Simulation summary

RbMgAgTe₂ (space group I-4m2, No. 119), uniaxial strain ∥ [001]: +1%, transverse dimensions constant by DD-r2SCANH => calculated band-gap energy 3.0 eV
Sc3AlN4 (space group Pm-3m), +1.5% biaxial strain in the (001) plane by PBEsol => calculated band-gap energy 0.2 eV